Computed values

Ni(CH₂CHCH₂)₂/Al(CH₃CH(CH₂)CH₃)3 thermal ALD process for NiAl on Al/Ni-terminated NiAl(110), doses: 10 Pa for 2 s then 100 Pa for 10 s, with 5 s purges
functional: a mean-field microkinetic model on optB88-vdW//rev-vdW-DF2 (worse than guessing on published processes)
remark: this model missed its lab check; growth from the precursor alone may be false; the model has no sink for the precursor's carbon, so any that stays limits growth; growth, off the film's composition, with solid C favoured; the co-reactant alone keeps depositing its own metal; the cycles swing, perhaps falsely, and their mean is taken
net Al growth per cycle (400 °C): 23 atoms/nm²
net Ni growth per cycle (400 °C): 0.34 atoms/nm²

thermal ALD of CuAl2 on Al/Cu-terminated θ-CuAl2(101) from [Cu(iPr-amd)]2, then AlH3(N(CH3)3), doses: 10 Pa for 2 s then 100 Pa for 10 s, with 5 s purges, iPr-amd: N,N'-diisopropylacetamidinate
functional: a mean-field microkinetic model on r²SCAN+rVV10//rev-vdW-DF2 (worse than guessing on published processes)
remark: this model missed its lab check; growth from the precursor alone may be false; the precursor already loosens a ligand as it lands; the model has no sink for the precursor's carbon, so any that stays limits growth; saturation is unsure, as dense layers rebuild the surface; the cycles deposit an excess of the co-reactant's metal, off the film's composition, with solid AlN favoured; the amount may depend on the film's assumed reach; the co-reactant alone keeps depositing its own metal
net Al growth per cycle (100 °C): 5400 atoms/nm²
net Cu growth per cycle (100 °C): 9.9 atoms/nm²

Al₃Ti ALD (thermal, substrate: Al-terminated Al₃Ti(110), pulse 1: TiF₄, pulse 2: AlH₃(N(CH₃)₃)), doses: 10 Pa for 2 s then 100 Pa for 10 s, with 5 s purges
functional: a mean-field microkinetic model on rev-vdW-DF2 (worse than guessing on published processes)
remark: this model missed its lab check; some by-products' volatility is assumed; saturation is unsure, as dense layers rebuild the surface; the cycles deposit an excess of the co-reactant's metal, off the film's composition, with solid AlN favoured; the co-reactant alone keeps depositing its own metal; not yet steady; the outcome rests on a by-product's vapour pressure, which is very unsure
net Al growth per cycle (300 °C): 7.2e+06 atoms/nm²
net Ti growth per cycle (300 °C): 2.3 atoms/nm²

thermal ALD of CuAl on Al/Cu-terminated η2-CuAl(001) (axes b < c < a) from Cu(hfac)2, then Al(CH3)3, doses: 10 Pa for 2 s then 100 Pa for 10 s, with 5 s purges, hfac: hexafluoroacetylacetonate
functional: a mean-field microkinetic model on RPBE//rev-vdW-DF2 (worse than guessing on published processes)
remark: this model missed its lab check; the precursor already loosens a ligand as it lands; the model has no sink for the precursor's carbon, so any that stays limits growth; saturation is unsure, as dense layers rebuild the surface; no growth of CuAl, with solid Al2O3 favoured; that may be false, as this functional puts deposition too far uphill
net Al growth per cycle (100 °C): 0.00 atoms/nm²
net Cu growth per cycle (100 °C): 0.00 atoms/nm²